Relaxed structures from a DFT study of interstitial H near the interface of orthorhombic HfO2(100) on amorphous SiO2

They can include metastable forms and reference structures, such as a clean host or a free molecule. Learned potentials proposed many of the starting structures, and made any amorphous part.

A periodic cell (HHf100O348Si74, net moment 1 μB), relaxed in HSE06:
523
Lattice="11.312 11.2991 0 -11.2096 11.2991 0 0 0 25.829" pbc="T T T"
O -1.62 7.97 0.013
O -0.101 10.222 0.036
O -1.562 19.271 0.012
O -0.042 21.519 0.034
O -4.499 12.38 0.148
O 2.871 6.01 0.166
O -6.319 7.643 0.216
O 4.937 7.639 0.216
O 6.765 12.37 0.153
O 2.927 17.311 0.15
O 0.336 6.764 0.327
O -4.023 8.848 0.268
O 7.238 8.842 0.262
O -1.939 13.211 0.297
O 9.323 13.204 0.293
O 0.396 18.065 0.321
O -8.812 10.92 0.388
O 2.44 10.915 0.385
O -6.345 15.447 0.426
O 4.919 15.442 0.429
Hf -8.811 13.137 0.944
Hf -2.189 4.114 0.953
Hf 1.086 4.958 0.958
Hf 2.447 13.13 0.953
Hf -2.13 15.415 0.953
Hf 1.143 16.261 0.965
Hf -7.713 9.294 1.087
Hf 3.542 9.29 1.082
Hf -0.013 8.574 1.19
Hf 0.044 19.871 1.188
Hf 4.617 5.875 1.292
Hf -4.457 10.688 1.258
Hf 6.806 10.678 1.262
Hf 4.668 17.174 1.282
Hf -3.071 7.377 1.404
Hf -0.79 11.908 1.434
Hf 10.473 11.907 1.432
Hf -5.332 14.094 1.355
Hf 5.928 14.086 1.36
Hf -3.015 18.677 1.4
O -0.399 3.696 1.848
O -2.508 10.708 1.752
O 8.757 10.706 1.75
O -6.99 12.904 1.787
O 4.269 12.902 1.794
O -4.71 6.182 1.88
O 1.85 8.428 1.894
O -0.34 14.998 1.85
O -4.656 17.485 1.878
O 1.908 19.722 1.891
O 2.01 3.392 2.431
O -5.945 10.052 2.402
O 5.31 10.053 2.402
O -3.541 14.622 2.42
O 7.72 14.617 2.422
O 2.065 14.681 2.447
O 0.941 1.092 2.45
O 0.99 12.386 2.45
O -2.408 5.587 2.574
O -7.106 7.87 2.639
O -1.377 7.902 2.554
O 4.149 7.875 2.634
O -2.355 16.889 2.572
O 3.259 16.854 2.646
O -1.323 19.202 2.552
O 3.211 5.565 2.661
O -0.27 10.19 2.668
O -4.75 12.315 2.718
O 6.511 12.31 2.723
O -0.212 21.487 2.665
O 0.718 6.115 2.943
O 0.771 17.416 2.937
O -3.783 8.633 2.988
O 7.476 8.641 2.981
O -8.242 10.679 3.019
O 3.015 10.682 3.027
O -5.919 15.296 3.032
O 5.344 15.287 3.04
O -1.495 1.616 3.114
O -1.443 12.92 3.111
Hf 0.259 2.836 3.607
Hf -4.231 5.088 3.643
Hf 2.415 7.295 3.608
Hf -6.616 11.809 3.598
Hf 4.644 11.804 3.603
Hf 0.313 14.131 3.615
Hf -4.18 16.393 3.64
Hf 2.472 18.584 3.6
Hf -2.025 9.658 3.706
Hf 9.239 9.656 3.704
Hf 3.418 4.055 4.013
Hf -0.997 6.277 4.009
Hf -5.627 8.552 3.96
Hf 5.628 8.555 3.957
Hf -9.999 10.837 3.969
Hf 1.256 10.833 3.978
Hf -3.292 13.106 4.013
Hf 7.967 13.102 4.019
Hf 3.474 15.346 4.013
Hf -0.946 17.571 4.01
O -0.961 4.22 4.519
O -5.458 6.493 4.48
O 5.804 6.501 4.476
O 1.242 8.747 4.497
O 8.061 11.05 4.524
O -3.198 11.055 4.522
O -7.729 13.257 4.463
O 3.551 13.257 4.482
O -0.903 15.519 4.52
O 1.313 20.047 4.489
O 0.51 1.283 5.022
O -1.733 8.074 5.044
O -6.218 10.314 5.014
O 5.047 10.313 5.024
O 0.564 12.58 5.02
O -3.938 14.853 5.049
O -1.678 19.369 5.04
O 2.734 5.802 5.11
O 7.325 14.85 5.056
O 2.798 17.094 5.1
O 1.668 3.531 5.209
O -2.827 5.805 5.196
O -7.331 8.044 5.238
O 3.918 8.049 5.224
O -0.592 10.338 5.24
O 1.73 14.824 5.221
O -2.771 17.097 5.195
O -0.526 21.633 5.228
O -5.058 12.593 5.3
O 6.209 12.585 5.312
O 0.163 6.506 5.721
O -4.342 8.791 5.677
O 6.91 8.786 5.676
O -8.812 11.039 5.718
O 2.45 11.042 5.72
O -2.083 13.32 5.747
O -6.56 15.546 5.714
O 4.701 15.537 5.728
O 0.238 17.806 5.708
O 9.179 13.316 5.754
Hf 0.066 8.595 6.249
Hf 0.146 19.884 6.221
Hf -2.195 4.072 6.271
Hf 4.547 6.326 6.265
Hf 6.824 10.841 6.27
Hf -4.439 10.851 6.263
Hf -8.918 13.087 6.264
Hf 2.364 13.081 6.282
Hf -2.144 15.364 6.279
Hf 4.603 17.612 6.264
Hf 1.349 5.108 6.644
Hf -3.179 7.397 6.58
Hf -7.626 9.63 6.598
Hf 3.618 9.627 6.603
Hf -0.89 11.925 6.595
Hf 10.373 11.92 6.585
Hf -5.378 14.168 6.647
Hf 1.415 16.403 6.645
Hf -3.147 18.686 6.579
Hf 5.865 14.146 6.669
O -4.865 6.205 7.107
O 1.906 8.498 7.112
O 8.666 10.745 7.115
O -4.813 17.482 7.089
O 1.972 19.792 7.117
O -0.372 3.945 7.162
O -2.627 10.786 7.156
O -7.103 13.035 7.181
O 4.166 13.018 7.234
O -0.316 15.266 7.164
O 0.824 1.13 7.599
O -1.403 7.929 7.625
O -5.874 10.203 7.636
O 0.877 12.433 7.583
O -1.329 19.204 7.606
O 3.138 5.631 7.671
O 5.36 10.198 7.653
O -3.604 14.719 7.697
O 7.66 14.73 7.71
O 3.192 16.941 7.671
O -2.516 5.665 7.812
O -6.998 7.94 7.841
O 4.268 7.934 7.821
O -0.272 10.173 7.786
O -2.469 16.958 7.814
O -0.17 21.45 7.765
O 1.973 3.37 7.905
O -4.717 12.452 7.936
O 6.564 12.458 7.94
O 2.036 14.673 7.917
O 0.76 6.22 8.334
O -3.768 8.523 8.322
O 7.508 8.511 8.315
O 0.821 17.528 8.338
O -1.529 1.724 8.408
O 3.054 10.743 8.376
O -8.201 10.769 8.361
O -1.476 13.039 8.406
O -5.972 15.24 8.409
O 5.297 15.246 8.425
Hf 2.499 7.393 8.848
Hf 9.271 9.602 8.771
Hf 0.176 2.866 8.924
Hf -4.342 5.208 8.888
Hf -2.074 9.696 8.855
Hf -6.485 11.93 8.928
Hf 0.233 14.165 8.921
Hf -4.295 16.5 8.888
Hf 2.548 18.687 8.856
Hf 4.813 11.847 9.007
Hf -10.037 10.791 9.137
Hf 1.204 10.784 9.13
Hf -1.089 6.4 9.165
Hf -1.033 17.655 9.163
Hf 3.411 4.012 9.314
Hf -5.582 8.669 9.275
Hf 5.658 8.738 9.31
Hf -3.313 13.212 9.322
Hf 7.952 13.274 9.294
Hf 3.474 15.281 9.346
H 7.192 10.837 9.42
O 1.187 8.721 9.612
O 1.249 20.04 9.633
O -5.584 6.579 9.675
O 5.711 6.597 9.67
O 8.143 11.149 9.735
O -0.995 4.322 9.807
O -0.929 15.619 9.819
O -3.044 11.211 9.925
O -7.708 13.237 9.953
O 3.588 13.229 10.005
O 0.59 1.211 10.128
O 0.652 12.528 10.089
O 2.72 5.79 10.221
O -1.703 8.133 10.21
O -6.131 10.426 10.23
O 2.783 17.093 10.231
O -1.643 19.409 10.197
O -0.614 10.339 10.32
O -0.603 21.652 10.309
O -2.878 5.942 10.375
O -3.939 14.997 10.384
O 7.319 14.996 10.392
O -2.821 17.235 10.374
O 3.843 8.116 10.456
O -7.401 8.159 10.509
O 4.805 10.398 10.516
O 1.592 3.517 10.592
O -5.065 12.748 10.582
O 6.242 12.702 10.606
O 1.653 14.817 10.605
O -4.291 8.917 10.944
O 0.009 6.543 10.992
O 6.926 8.924 10.973
O -6.577 15.575 11.02
O 4.695 15.581 11.046
O 0.069 17.839 10.992
O -2.137 2.174 11.091
O -9.018 10.82 11.102
O 2.137 10.811 11.105
O -2.113 13.494 11.13
Hf 4.455 6.373 11.389
Hf 0.153 8.644 11.41
Hf 4.499 17.673 11.414
Hf 0.17 19.926 11.401
Hf -2.252 4.25 11.467
Hf 2.201 12.832 11.489
Hf -9.031 12.862 11.488
Hf -2.208 15.551 11.478
Hf -4.549 10.925 11.631
Hf -1.255 11.708 11.648
Hf 6.617 10.89 11.717
Hf 10.102 11.741 11.676
Hf 1.245 5.259 11.816
Hf -3.046 7.535 11.816
Hf 1.288 16.542 11.829
Hf -3.016 18.827 11.801
O -4.895 6.34 12.132
Hf -5.312 14.342 12.073
Hf 5.934 14.319 12.093
O -4.837 17.613 12.131
O 1.856 8.231 12.228
Hf 3.389 9.519 12.187
Hf -7.92 9.465 12.275
O 1.855 19.518 12.271
O 8.441 11.077 12.413
O -0.44 3.975 12.485
O -2.824 11.044 12.549
O -0.397 15.28 12.495
O 0.329 1.491 12.646
O 0.323 12.782 12.601
O 3.022 5.792 12.786
O 3.059 17.094 12.803
O -1.348 19.465 12.84
O -1.378 8.153 12.853
O -0.303 10.29 12.896
O 3.505 12.248 12.922
O -7.731 12.324 12.92
O -0.247 21.587 12.914
O -2.501 5.774 12.952
O -6.102 10.363 13.043
O -2.445 17.094 12.954
O -6.652 7.719 13.131
O 4.621 7.721 13.083
O 6.091 12.55 13.125
O -5.119 12.563 13.089
O 1.917 3.307 13.229
O 5.187 10.327 13.17
O 1.939 14.571 13.247
O -3.743 15.092 13.19
O 7.501 15.078 13.194
Si 0.312 2.902 13.412
Si 0.326 14.169 13.401
Si -5.171 7.204 13.541
Si 6.085 7.197 13.529
O -3.979 8.239 13.523
O 7.278 8.233 13.513
O -6.653 14.723 13.558
O 4.571 14.691 13.562
O 0.822 5.845 13.736
Si -6.421 11.82 13.74
O 0.857 17.135 13.748
Si 4.798 11.793 13.8
Si -0.932 9.252 13.984
Si -0.899 20.544 13.987
Si -3.464 5.132 14.111
O -8.549 9.848 14.143
O 2.739 9.872 14.088
Si -3.409 16.444 14.11
Si 2.301 6.129 14.271
Si 2.332 17.415 14.291
Si 3.183 3.527 14.352
Si 3.203 14.804 14.364
O -4.799 5.981 14.583
O -4.748 17.286 14.585
O 0.35 8.71 14.782
O 0.367 19.993 14.803
O -0.239 2.724 14.867
O -0.225 13.984 14.857
O 2.911 4.901 15.141
O 2.584 7.448 15.124
Si 1.93 8.936 15.094
O -2.053 9.589 15.101
O 9.177 9.594 15.086
O 2.946 16.185 15.148
Si 1.938 20.213 15.148
O 2.599 18.73 15.162
O -6.458 11.984 15.366
O 4.779 11.989 15.419
O -8.363 13.659 15.43
O -2.525 16.285 15.448
O -2.582 4.974 15.451
O 2.88 13.654 15.46
O -10.839 11.613 15.952
O 0.429 11.605 15.963
Si -0.23 1.786 16.181
Si -0.198 13.064 16.184
Si -7.128 13.134 16.325
O -1.761 7.34 16.41
Si 4.115 13.148 16.365
O -1.727 18.655 16.414
O -6.191 14.465 16.491
O 5.061 14.473 16.524
Si -2.035 8.931 16.595
O 1.862 9.538 16.619
O -1.748 12.86 16.588
O 9.524 12.899 16.564
Si -2.029 20.241 16.588
Si -1.877 5.76 16.69
Si -1.83 17.071 16.692
O 1.853 20.829 16.664
O -0.484 5.007 17.031
O -0.437 16.319 17.04
Si 0.622 10.449 17.106
Si 0.619 21.769 17.116
O 0.554 2.631 17.31
O 0.582 13.927 17.303
O -3.757 14.396 17.258
O 7.502 14.383 17.285
O -3.452 9.148 17.406
O 7.758 9.15 17.389
O -0.779 9.637 17.357
O -0.791 20.973 17.354
Si -5.214 14.901 17.699
Si 6.05 14.901 17.727
O -7.553 12.7 17.833
Si -2.574 13.483 17.822
Si 8.706 13.482 17.823
O 3.692 12.72 17.872
Si -0.218 3.812 18.103
O -2.663 5.567 18.072
Si -0.181 15.111 18.101
O -5.157 16.473 18.107
O 6.115 16.474 18.13
O -2.622 16.877 18.069
O 0.974 11.246 18.474
O -10.376 11.297 18.473
O -1.574 3.103 18.675
O -3.235 12.287 18.668
O 8.091 12.253 18.652
O -1.541 14.409 18.668
Si -4.175 8.913 18.866
Si 7.047 8.914 18.856
Si -3.946 5.813 18.98
O -5.687 14.072 18.999
O 5.581 14.072 19.029
Si -3.914 17.114 18.965
O -5.791 9.053 19.147
O 5.435 9.059 19.152
O 0.659 4.324 19.327
O -3.946 7.382 19.276
O 7.276 7.382 19.259
Si -6.983 13.163 19.298
Si 4.281 13.168 19.331
O 0.703 15.606 19.329
O 1.255 6.896 19.674
O 1.319 18.173 19.657
O -3.465 9.948 19.885
O 7.77 9.938 19.875
Si 0.343 10.932 19.926
O -1.2 11.293 19.929
Si -2.78 11.404 19.936
Si 0.382 22.217 19.942
Si 8.47 11.384 19.953
O 0.604 20.64 20.028
O 0.51 9.355 20.097
O 10.043 11.233 20.06
O -6.516 11.857 20.098
O 4.752 11.858 20.119
O -7.94 13.97 20.345
O -3.814 5.065 20.398
Si 1.156 5.431 20.356
O -8.177 8.694 20.365
O 3.058 8.723 20.385
O 3.331 13.97 20.384
O -3.776 16.367 20.383
Si 1.2 16.718 20.354
Si 1.599 19.507 20.533
Si 1.528 8.224 20.563
Si -6.573 8.779 20.564
Si 4.665 8.785 20.575
O 2.63 5.104 20.892
O 2.666 16.395 20.913
O -10.203 11.729 21.115
O 1.022 11.764 21.116
O 8.011 12.199 21.242
O -6.141 15.636 21.197
O 5.116 15.669 21.206
O -6.063 7.44 21.32
O 5.168 7.437 21.322
O -3.176 12.193 21.263
Si 3.551 3.901 21.398
Si 3.607 15.211 21.423
O 0.222 16.814 21.645
O 0.185 5.505 21.653
O -6.212 9.92 21.658
O 5.046 9.917 21.673
Si -6.524 11.491 21.677
Si 4.724 11.486 21.697
Si -4.639 15.918 21.666
Si 6.622 15.926 21.678
O 1.072 7.919 22.089
O 1.116 19.228 22.058
O -3.975 14.569 22.23
O 7.261 14.568 22.247
O 3.297 11.741 22.344
O -7.938 11.762 22.349
Si -3.955 12.975 22.4
Si 7.274 12.974 22.411
Si -9.513 11.958 22.54
Si 1.728 11.97 22.537
O -5.446 12.369 22.493
O 5.783 12.371 22.533
O -4.764 5.782 22.814
Si 0.45 6.604 22.819
O -4.725 17.073 22.801
Si 0.5 17.917 22.804
Si -5.797 7.031 22.866
Si 5.45 7.022 22.864
O 3.341 3.666 22.992
O 3.41 14.973 23.018
O 1.375 2.127 23.139
O 1.433 13.442 23.143
O 4.078 6.686 23.631
O 1.226 10.89 23.647
O 4.136 18 23.624
O -0.91 6.75 23.668
O -5.093 8.23 23.722
O 6.159 8.219 23.72
O -10.008 10.877 23.651
O -0.854 18.058 23.665
O -3.126 12.717 23.768
O 8.127 12.709 23.764
O 1.667 17.522 23.831
O 1.61 6.201 23.851
Si 2.496 2.846 24.109
Si 2.555 14.146 24.122
Si 2.819 6.947 24.647
Si 2.874 18.257 24.638
O -7.905 13.042 24.942
O 3.355 13.033 24.95
O 2.651 8.472 25.148
O 2.708 19.779 25.148
Si -5.393 8.68 25.225
Si 5.865 8.674 25.223
Si -10.11 11.063 25.234
Si 1.14 11.066 25.233
Si -1.119 6.427 25.257
Si -3.307 13.226 25.26
Si 7.953 13.217 25.259
Si -1.06 17.728 25.253
O 1.864 3.572 25.475
O -0.629 4.782 25.514
O 1.923 14.868 25.49
O -0.57 16.084 25.513
O -6.063 10.101 25.619
O 5.196 10.095 25.62
O -3.797 14.722 25.621
O 7.462 14.713 25.622
O 0.586 1.226 25.756
O -2.664 5.883 25.805
O 0.632 12.529 25.759
O -2.605 17.184 25.803
